We ran r²SCAN on HSE06 geometries on Mn on Ga's site next to Sc on Ga's site in wurtzite GaN (P63mc) (charge 0, spin 2, about Cs symmetry) and found that its sum of Ga atomic spin populations is 0.12 electrons, its sum of Mn atomic spin populations is 3.69 electrons, its sum of N atomic spin populations is 0.18 electrons and its sum of Sc atomic spin populations is 0.01 electrons.